[RPBE//rev-vdW-DF2] reaction Al(EtCp)I* → Al(EtCp)* + I* on Al-terminated Ni2Al3(10-11): reaction barrier measured from the adsorbed reactant = 0.08 eV
[RPBE//rev-vdW-DF2] the reaction AlCl3* → AlCl2* + Cl* on Al-terminated RuAl(100) precovered with 1.9 dmbd per nm², 1.61 nm² cell, dmbd: 2,3-dimethylbutadiene (remark: the saddle has no imaginary mode on a rigid slab; the layer rearranges into a higher form than its reference, and a lower one may exist): reaction barrier measured from the adsorbed reactant = 1.18 eV, transition-state energy referenced to the vapour-phase reactant = 0.04 eV
[rev-vdW-DF2] reaction Rh(MeCp)(chd)* → Rh(chd)* + (MeCp)* on Rh(100), chd: 1,3-cyclohexadiene (remark: this method missed its lab check; an adsorbed state has a lower form, perhaps behind a barrier; the path may rise further; only an estimate, as no saddle converged): reaction barrier measured from the adsorbed reactant = 0.20 eV
[r2SCAN+rVV10//rev-vdW-DF2] elementary step HCHO* → CH2* + O* on CH2CHCHCH2-covered Ru(0001) with 2.0 preadsorbed CH2CHCHCH2 per nm², in-plane cell area 1.02 nm² (remark: the same calculation in rev-vdW-DF2 missed its lab check on clean surfaces' barriers): reaction barrier measured from the adsorbed reactant = 1.02 eV, transition-state energy relative to the separately adsorbed products = 2.01 eV, coverage-induced shift of the transition-state energy from its clean-surface value, both relative to the gas phase = 0.03 eV